First-principles data

r2SCANh gives Pb$_{16}$PdZr$_3$Ti$_{12}$O$_{48}$ (space group Pm, No. 6) a calculated band gap with spin-orbit coupling of 2.73 eV, a density of 7.77 g/cm³ and an energy above competing phases of 40 meV/atom.
r2SCANh predicts that Zn$_{16}$PdTi$_{15}$O$_{48}$ (space group R3, No. 146) has a calculated band gap with spin-orbit coupling of 3.33 eV, a density of 5.34 g/cm³ and an energy above competing phases of 15 meV/atom.
HSE06 gives Tl$_9$GaTi$_3$O$_{12}$ (space group P2$_1$, No. 4) a calculated band gap with spin-orbit coupling of 2.54 eV.
HSE06 predicts that CaMg7Si8As16 (space group P1) has a calculated band gap with spin-orbit coupling of 2.03 eV.
HSE06 predicts that Ca5La6PdGa18O6S36 (space group P1) has a calculated band gap with spin-orbit coupling of 2.54 eV.
HSE06 gives Pr8O7Br8 (space group P-4m2) (remark: 4f levels left out) a calculated band gap with spin-orbit coupling of 1.89 eV.
HSE06 predicts that Lu16Ti15TeO56 (space group R-3m) has a calculated band gap with spin-orbit coupling of 2.17 eV.
HSE06 gives CaMg$_9$Si$_{10}$As$_{20}$ (space group C2, No. 5) a calculated band gap with spin-orbit coupling of 1.74 eV.
HSE06 gives Na$_4$In$_3$GaGe$_4$Se$_{16}$ (space group P$\bar{4}$, No. 81) a calculated band gap with spin-orbit coupling of 2.70 eV.
r2SCANh gives PdTi$_{15}$Sn$_4$O$_{40}$ (space group P$\bar{1}$, No. 2) a calculated band gap with spin-orbit coupling of 2.44 eV, a density of 5.03 g/cm³ and an energy above competing phases of 34 meV/atom.
HSE06 gives Y$_{23}$AgAl$_8$O$_{48}$ (space group P1, No. 1) a calculated band gap with spin-orbit coupling of 2.12 eV.
HSE06 predicts that Cs8Pb7SnO12 (space group P21/m) has a calculated band gap with spin-orbit coupling of 3.09 eV, a density of 5.74 g/cm³ and an energy above competing phases of 9 meV/atom.
HSE06 predicts that Sc2Ga5RhO12 (space group P-1) has a calculated band gap with spin-orbit coupling of 3.67 eV.
HSE06 gives In$_{14}$AlSb$_3$As$_{12}$ (space group P1, No. 1) a calculated band gap with spin-orbit coupling of 0.30 eV, a density of 5.48 g/cm³ and an energy above competing phases of 15 meV/atom.
r2SCANh predicts that NbIrSn14Ti4O40 (space group P-1, triclinic) has a calculated band gap with spin-orbit coupling of 1.64 eV, a density of 6.64 g/cm³ and an energy above competing phases of 31 meV/atom.
r2SCANh gives TlCuZn$_6$Be$_6$S$_{14}$ (space group R3, No. 146) a calculated band gap with spin-orbit coupling of 1.79 eV, a density of 3.92 g/cm³ and an energy above competing phases of 64 meV/atom.
HSEsol gives Mg31SnTe24S8 (space group Cm) a calculated band gap with spin-orbit coupling of 1.87 eV, a density of 3.59 g/cm³ and an energy above competing phases of 62 meV/atom.
HSE06 predicts that LiCu4Mg9BeAl5Te20 (space group I-4) has a calculated band gap with spin-orbit coupling of 2.35 eV.
HSE06 predicts that Cs$_8$(NO$_2$)(N$_3$)$_7$ (space group P4$_2$cm, No. 101) has a calculated band gap with spin-orbit coupling of 4.28 eV.
HSE06 gives Mg$_{12}$AsTe$_{10}$Br (space group P$\bar{4}$2m, No. 111) a calculated band gap with spin-orbit coupling of 2.76 eV.
r2SCANh predicts that PbLa$_7$GaAl$_7$O$_{24}$ (space group P1, No. 1) has a calculated band gap with spin-orbit coupling of 1.72 eV and an energy above competing phases of 34 meV/atom.
HSE06 predicts that Al$_{18}$AsN$_{17}$ (space group Pmc2$_1$, No. 26) has a calculated band gap with spin-orbit coupling of 3.34 eV.
r2SCANh gives Ca$_{24}$PdSn$_3$O$_{32}$ (space group Amm2, No. 38) a calculated band gap with spin-orbit coupling of 2.15 eV, a density of 3.78 g/cm³ and an energy above competing phases of 59 meV/atom.
HSE06+D3 gives PbCd$_7$Cl$_{12}$F$_6$ (space group P312, No. 149) a calculated band gap with spin-orbit coupling of 3.17 eV, a density of 4.59 g/cm³ and an energy above competing phases of 33 meV/atom.